compound  space group  system  functional  remark  result
ordered ZnSe0.25S0.75  P-43m  substitutional P on the Se site (P_Se), ordered phase of the alloy  DFT-HSE06  not checked against measurements  emission FWHM at 300 K for electron capture in charge state 0 0.38 eV
Al2MgO4 spinel  Fd-3m  Pt in an interstitial position (Pt_i)  DD-RSH-CAM  a lower state may be missing; this method missed its lab check on levels  emission FWHM at 300 K for electron capture in charge state +2 1.06 eV